a (101̄0)-oriented magnesium sulphide surface [P6₃mc, #186] (3.5 Å thin film) was studied in r²SCAN, where its electron affinity equals 3.31 eV. A neutral S-on-Se antisite (site 3 of 3) in CdZn5S3Se3 [Cm] (36-atom cell, from the pure elements) was studied in PET-OMat-S (machine-learned potential), where its defect formation energy equals -0.16 eV.